Crystal & Functional & Remark & log10 k_f(200 °C) in s⁻¹ & log10 k_f(300 °C) in s⁻¹ & log10 k_f(400 °C) in s⁻¹ & Base-10 logarithm of the per-site reverse rate constant in s⁻¹ at 300 °C and unit coverages \\
\hline
surface reaction MoOI2_ads → MoOI_ads + I_ads on single-crystal Mo(110) & harmonic transition-state theory on rev-vdW-DF2 & this method missed its lab check on barriers & 11.9 & 12.0 & 12.0 & 7.8 \\